Simulation summary

Q: What does r2SCAN+rVV10 give for Ag₂AuGeSe₄ (space group No. 82)?
A: The partial DOS of Ag 4d states at E_F per eV and Ag atom is 0.41, the partial DOS of Au 5d states at E_F per eV and Au atom is 0.83, the partial DOS of Ge 4s states at E_F per eV and Ge atom is 0.014, the partial DOS of Ge 4p states at E_F per eV and Ge atom is 0.051 and the partial DOS of Se 4p states at E_F per eV and Se atom is 1.03.

Q: What does r2SCAN meta-GGA give for YIrAl₄Si₂ (space group No. 123)?
A: The partial DOS of Y 4d states at E_F per eV and Y atom is 0.44, the partial DOS of Ir 5d states at E_F per eV and Ir atom is 0.066, the partial DOS of Al 3p states at E_F per eV and Al atom is 0.19 and the partial DOS of Si 3p states at E_F per eV and Si atom is 0.21.

Task: estimate the r2SCAN meta-GGA result for Ni₆GaAl (space group No. 123).
Answer: partial DOS of Ni 3d states at E_F per eV and Ni atom 0.55, partial DOS of Ga 4s states at E_F per eV and Ga atom 0.10, partial DOS of Ga 4p states at E_F per eV and Ga atom 0.15 and partial DOS of Al 3p states at E_F per eV and Al atom 0.12

Q: What does r2SCAN meta-GGA give for Ti₂MnSi₂ (space group No. 71)?
A: The partial DOS of Ti 3d states at E_F per eV and Ti atom is 0.45, the partial DOS of Mn 3d states at E_F per eV and Mn atom is 0.33 and the partial DOS of Si 3p states at E_F per eV and Si atom is 0.070.